Simulation summary

Q: What does transition-state theory on HSE06-D3(BJ)//r2SCAN+rVV10 give for the reaction Si2H6(g) → SiH3* + SiH3* (dissociative adsorption; the two halves go to facing atoms of two dimer rows) at whichever two nearby dimer atoms give the lowest path (bare Si and bare Si) on clean Si(001)-2×1, strained by −3.0% in its plane (2.22 nm² cell) (remark: r2SCAN+rVV10 missed its lab check on barriers; a state with two lone dangling bonds may have a lower, spin-polarized form)?
A: The log rate (base 10, s⁻¹ per free site) with the gas at 1 Torr as the initial state, at 400 °C is 4.1, the log rate (base 10, s⁻¹ per free site) with the gas at 1 Torr as the initial state, at 600 °C is 3.6, the log rate (base 10, s⁻¹ per free site) with the gas at 1 Torr as the initial state, at 800 °C is 3.4, the log rate (base 10, s⁻¹ per free site) with the gas at 1 Torr as the initial state, at 1000 °C is 3.2, the log10 of the rate constant in s⁻¹ from the adsorbed state at 400 °C is 8.8 and the log10 of the rate constant in s⁻¹ from the adsorbed state at 600 °C is 9.6.

Task: estimate the transition-state theory on HSE06-D3(BJ)//r2SCAN+rVV10 result for the etch step (*O)SiF3 + SF4(g) → *OSF3 + SiF4(g) (SF4 breaking the last Si-O back bond; once the site has reacted with 2 HF) on amorphous SiO2 slab terminated with OH at an areal density of 4.1 nm⁻² (four-coordinate Si site, Si-F = 1.56/1.57/1.57 Å and Si-O = 1.60 Å in the initial state, 1.60 Å bond dissociates, 1.45 nm² periodic cell) (remark: r2SCAN+rVV10 missed its lab check on barriers; one patch of a glass that a learned potential made; one site of one small amorphous model; the products lie above the transition state; the surface is metastable, as it has a lower form).
Answer: log10 of the rate of passage through the TS in s⁻¹ per free site from the gas-phase reactant at 1 Torr and 25 °C -4.9, log10 of the rate of passage through the TS in s⁻¹ per free site from the gas-phase reactant at 1 Torr and 250 °C -2.7, log10 of the rate of passage through the TS in s⁻¹ per free site from the gas-phase reactant at 1 Torr and 600 °C -1.4, log10 of the rate constant in s⁻¹ for reaction from the adsorbed state at 25 °C -0.1, log10 of the rate constant in s⁻¹ for reaction from the adsorbed state at 250 °C 4.7 and log10 of the rate constant in s⁻¹ for reaction from the adsorbed state at 600 °C 7.2

Task: estimate the transition-state theory on RPBE//r2SCAN+rVV10 result for the etch step (*N)2SiF2 + H(g) → (*N)SiHF2 + *N• (H• breaking the Si-N back bond, from the Si side; once the site has reacted with 1 HF; the site also has a dative bond to *NH2) on Si3N4(0001) (β phase) covered by NH2 at 6.0 per nm² and NH at 6.0 per nm² (1.50 nm² slab cell) (remark: r2SCAN+rVV10 missed its lab check on barriers; a lower path may exist; semilocal DFT tends to lower or remove radicals' barriers).
Answer: lg(r/s⁻¹) per free surface site at 25 °C, starting from the gas at a pressure of 1 Torr -2.0, lg(r/s⁻¹) per free surface site at 250 °C, starting from the gas at a pressure of 1 Torr 0.8 and lg(r/s⁻¹) per free surface site at 600 °C, starting from the gas at a pressure of 1 Torr 2.3

Q: What does transition-state theory on RPBE//r2SCAN+rVV10 give for the reaction NH3 → NH2* + H* (dissociative adsorption) on bare Ru(0001) (1.01 nm² cell) (remark: r2SCAN+rVV10 missed its lab check on barriers)?
A: The log rate (base 10, s⁻¹ per free site) with the gas at 1 Torr as the initial state, at 300 °C is -3.4, the log rate (base 10, s⁻¹ per free site) with the gas at 1 Torr as the initial state, at 400 °C is -2.5, the log10 of the rate constant in s⁻¹ from the adsorbed state at 100 °C is -3.7, the log10 of the rate constant in s⁻¹ from the adsorbed state at 200 °C is -0.4, the log10 of the rate constant in s⁻¹ from the adsorbed state at 300 °C is 1.8 and the log10 of the rate constant in s⁻¹ from the adsorbed state at 400 °C is 3.4.

Task: estimate the transition-state theory on r2SCAN+rVV10 result for the reaction SiH2Cl2(g) → SiHCl2* + H* (dissociative adsorption) at the two atoms of one dimer (bare Si and bare Si) on clean Si(001)-2×1 with a single Ge atom immediately beneath the site (in-plane supercell area 2.36 nm²) (remark: this method missed its lab check on barriers).
Answer: log rate (base 10, s⁻¹ per free site) with the gas at 1 Torr as the initial state, at 400 °C 2.7, log rate (base 10, s⁻¹ per free site) with the gas at 1 Torr as the initial state, at 600 °C 2.4, log rate (base 10, s⁻¹ per free site) with the gas at 1 Torr as the initial state, at 800 °C 2.3, log rate (base 10, s⁻¹ per free site) with the gas at 1 Torr as the initial state, at 1000 °C 2.2, log10 of the rate constant in s⁻¹ from the adsorbed state at 400 °C 10.4 and log10 of the rate constant in s⁻¹ from the adsorbed state at 600 °C 10.7

Task: estimate the transition-state theory on rev-vdW-DF2//r2SCAN+rVV10 result for the reaction AsH3(g) → AsH2* + H* (dissociative adsorption; AsH2 goes to the Si atom and H to the C atom) at the two atoms of one dimer (bare Si and bare C) on clean Si(001)-2×1 (2.36 nm² cell) (remark: r2SCAN+rVV10 missed its lab check on barriers).
Answer: log rate (base 10, s⁻¹ per free site) with the gas at 1 Torr as the initial state, at 400 °C 2.3, log rate (base 10, s⁻¹ per free site) with the gas at 1 Torr as the initial state, at 600 °C 2.4, log rate (base 10, s⁻¹ per free site) with the gas at 1 Torr as the initial state, at 800 °C 2.6, log rate (base 10, s⁻¹ per free site) with the gas at 1 Torr as the initial state, at 1000 °C 2.7, log10 of the rate constant in s⁻¹ from the adsorbed state at 400 °C 8.9 and log10 of the rate constant in s⁻¹ from the adsorbed state at 600 °C 9.7

Q: What does transition-state theory on rev-vdW-DF2//r2SCAN+rVV10 give for the ligand transfer Cl* + Hacac → acac* + HCl, which hands acac to a top Hf atom (originally bonded to 4 O and 3 Cl) on chlorinated (-111)-oriented slab of monoclinic HfO2 with 9.2 × 10¹⁴ chlorine atoms per cm² (1.31 nm² slab cell) (remark: r2SCAN+rVV10 missed its lab check on barriers; a higher saddle may lie on the way; a lower path may exist; includes the strain of a crowded layer)?
A: The lg(r/s⁻¹) per free surface site at 150 °C, starting from the gas at a pressure of 1 Torr is -9.0, the lg(r/s⁻¹) per free surface site at 250 °C, starting from the gas at a pressure of 1 Torr is -7.3, the lg(r/s⁻¹) per free surface site at 350 °C, starting from the gas at a pressure of 1 Torr is -6.1, the log10 of the rate constant (s⁻¹) from the adsorbed state at 150 °C is -1.7, the log10 of the rate constant (s⁻¹) from the adsorbed state at 250 °C is 1.0 and the log10 of the rate constant (s⁻¹) from the adsorbed state at 350 °C is 2.8.

Task: estimate the transition-state theory on RPBE//r2SCAN+rVV10 result for the ligand transfer F* + SiBr4 → Br* + SiFBr3, which hands Br to a top La atom (originally bonded to 9 F) on (0001) LaF3 surface (1.33 nm² slab cell) (remark: r2SCAN+rVV10 missed its lab check on barriers).
Answer: lg(r/s⁻¹) per free surface site at 150 °C, starting from the gas at a pressure of 1 Torr -12.2, lg(r/s⁻¹) per free surface site at 250 °C, starting from the gas at a pressure of 1 Torr -9.8 and lg(r/s⁻¹) per free surface site at 350 °C, starting from the gas at a pressure of 1 Torr -8.1

Q: What does transition-state theory on HSE06-D3(BJ)//r2SCAN+rVV10 with a ωB97M-V cluster correction give for the reaction SiH4(g) → SiH3* + H* (dissociative adsorption) at two bonded surface atoms (bare Ge and bare Ge) on otherwise hydrogen-covered germanium (110) surface (in-plane supercell area 1.36 nm²) (remark: r2SCAN+rVV10 missed its lab check on barriers)?
A: The log rate (base 10, s⁻¹ per free site) with the gas at 1 Torr as the initial state, at 300 °C is -2.5, the log rate (base 10, s⁻¹ per free site) with the gas at 1 Torr as the initial state, at 400 °C is -1.7, the log rate (base 10, s⁻¹ per free site) with the gas at 1 Torr as the initial state, at 500 °C is -1.1, the log10 of the rate constant in s⁻¹ from the adsorbed state at 300 °C is 3.5, the log10 of the rate constant in s⁻¹ from the adsorbed state at 400 °C is 4.7 and the log10 of the rate constant in s⁻¹ from the adsorbed state at 500 °C is 5.6.